compound; symmetry; case; method; mean radial shift ⟨Δr⟩ of the defect's first neighbours (negative if inward) [Å]; greatest distance moved by any host atom [Å]
orthorhombic SbTe2I; Pmma; V(Sb)[0] center, 32-atom cell; r2SCAN meta-GGA; -0.269; 0.467
SnGeSi2O8; Pm; neutral O vacancy (site 7 of 8), 48-atom cell; r2SCAN meta-GGA; -0.043; 0.198
monoclinic ordered Ge0.5Si2.5N4; Pm; V(Si)[0] center (site 3 of 5), 28-atom cell; DFT (PBE); 0.137; 0.182
HfZrO4; P21/m; neutral Hf vacancy, 24-atom cell; DFT (PBEsol); 0.104; 1.711
hexagonal Sr6GaN5; P6_3/mcm; V(Sr)[0] center, 24-atom cell; DFT (PBEsol); 0.201; 0.379
trigonal Pd6GeSi2; P3; V(Si)[0] center (site 1 of 2), 27-atom cell; DFT (PBE); 0.063; 0.271
CsGaS2-mC16; C2/c; V(S)[0] center, 32-atom cell; DFT (PBE); -0.177; 0.310
InSbSeTe2; Cm; neutral Te-on-Se antisite (3-fold site), 30-atom cell; PBE+D3(BJ); 0.074; 0.081
zinc(II) selenide; -; V(Se)[0] center, 32-atom cell; DFT (PBEsol); -0.176; 0.729
trigonal Ti3Co3Ge2Si; P3; V(Co)[0] center, 27-atom cell; DFT (PBEsol); -0.061; 0.208
trigonal Cd3S2Se; P3m1; V(Se)[0] center (site 1 of 2), 36-atom cell; DFT (PBE); -0.284; 0.567
orthorhombic ordered Hf0.75Zr0.25O2; Pmm2; V(Hf)[0] center (site 1 of 2), 24-atom cell; DFT (PBEsol); 0.275; 0.364
AuCu3-type MgPd3; -; Pd(Mg)[0] center, 32-atom cell; DFT (PBEsol); -0.009; 0.009
rhombohedral ordered AlP0.6Sb0.4; R3m; V(P)[0] center (site 1 of 3), 40-atom cell; DFT (PBE); -0.370; 1.207
orthorhombic ordered Ta0.5Nb0.5As0.5P0.5; Imm2; V(As)[0] center, 36-atom cell; DFT (PBEsol); -0.016; 0.050
antifluorite potassium selenide; -; V(Se)[0] center, 24-atom cell; DFT-LDA; 0.079; 0.079